## nickel metavanadate in No. 38, Ti atom occupying a vanadium lattice site (7-fold site), 1 out of 8
r2SCAN meta-GGA results
net magnetic moment of the simulation cell (spin only): 7 Bohr magnetons
largest single-site spin moment (m_max): 1.633 Bohr magnetons

## RuTa₃Se₈ in No. 8, neutral Ru-on-Se antisite defect (site 1 of 4), 24 atoms per supercell
rVV10 results
remark: doubtful: it relaxed to a cell whose proportions differ from the given one's by over 8%
DOS near E_F (about ±0.4 eV): 0.612 states/eV per atom

## PtNi2, (001) film, about 11 Å thick, with Cu for the outermost Ni
r2SCAN meta-GGA results
DOS near E_F (about ±0.2 eV): 0.985 states/eV per atom
DOS spin polarization near E_F: -76.71 %
largest single-site spin moment (m_max): 0.922 Bohr magnetons

## Sn₃Sc₁₀Sb₃ in No. 189, neutral missing Sn atom, 32 atoms per supercell
DFT-LDA results
DOS near E_F (about ±0.4 eV): 0.990 states/eV per atom

## ordered Cd₀.₆Hg₀.₄Se₀.₈Te₀.₂ in No. 1, Cu atom occupying a Hg lattice site (next to 2 Se and 2 Te), 1 out of 6
MS-PBEl results
remark: doubtful: it includes the strain energy of another functional's geometry
substitution energy E_sub: 0.62 eV

## Nb2FeNiSn2 in I-42d
HSE06 hybrid DFT results
C44: 72.14 GPa
Poisson's ratio (Hill): 0.289
longitudinal wave velocity of the polycrystalline aggregate: 5.737 km/s
polycrystalline shear wave velocity: 3.122 km/s
Debye temperature Θ_D from the average sound velocity: 401.0 K

## HfNb2Zr3GeSi2 in Amm2
DFT (PBEsol) results
remark: doubtful: the cell and its end members may not have kept one structure
ΔE_mix vs. P6̄2m Hf₃Zr₃GeSi₂ and P6̄2m Nb₃Zr₃GeSi₂: -9.170 meV per atom

## CrNi14Cu in P4/mmm, neutral Ni vacancy (site 2 of 5), 32-atom cell, from the pure elements
r2SCAN meta-GGA results
remark: doubtful
formation enthalpy: 1.38 eV

## Au₂TbSi₂ in No. 139, (100) facet, thickness t = 4.2 Å
DFT (PBEsol) results
E_surf: 1.24 J/m²

## titanium disilicide in No. 153, Ir atom occupying a Ti lattice site, 1 out of 9
r2SCAN meta-GGA results
lattice parameter a: 4.685 Å
c-axis length: 6.513 Å
average nearest-neighbor distance at the 10-coordinate dopant site: 2.680 Å
change in cell volume per atom: -1.410 %

## InLa₃Ge in No. 69, (110) facet, thickness t = 11.6 Å
r2SCAN+D3(BJ)-ATM results
DOS near E_F (about ±0.2 eV): 0.888 states/eV per atom

## Nb₁₀Ge₇ in No. 162
HSE06 hybrid DFT results
remark: doubtful: it includes the strain energy of another functional's geometry
ΔE_f: -0.59 eV/atom